DFT results

## Zr (space group P63/mmc), interstitial O at the prismatic ⟨a⟩ edge dislocation, Burgers vector 1/3⟨11-20⟩, line along [0001], glide plane (1-100), one defect per 10.2 Å of line
PBEsol results
distance from O to its nearest atom (in the bulk): 2.24 Å
Löwdin charge of O (in the bulk): -0.54 e

## Si (space group #227), O_Si at the 60° perfect dislocation, Burgers vector 1/2⟨110⟩, line along ⟨110⟩, glide plane (111), core structure: glide set, with a 5/7 ring and its core atoms paired along the line, one defect per 15.4 Å of line
r2SCAN results
distance from O to its nearest atom (in the bulk, charge 0): 1.69 Å
Löwdin charge of O (in the bulk, charge 0): -0.78 e
relaxation volume (in the bulk, charge 0): -13.0 Å³

## GaAs (space group F-43m), O on As's site at the Ga core of the perfect 60° dislocation, Burgers vector 1/2⟨110⟩, line along ⟨110⟩, glide plane (111), core structure: glide set, with a 5/7 ring and a single period, one defect per 16.0 Å of line
r2SCAN results
distance from O to its nearest atom (at the core, charge -1): 1.90 Å
Löwdin charge of O (at the core, charge -1): -0.69 e
distance of its best site from the core's centre (charge -1): 3.1 Å
excess Voronoi volume of its best site in the clean core (charge -1): -5.9 %

## InP (space group #216), O_P at the P core of the perfect 60° dislocation, Burgers vector 1/2⟨110⟩, line along ⟨110⟩, glide plane (111), core structure: glide set, with a 5/7 ring and a single period, one defect per 16.7 Å of line
r2SCAN results
distance from O to its nearest atom (in the bulk, charge +1): 2.35 Å
Löwdin charge of O (in the bulk, charge +1): -0.72 e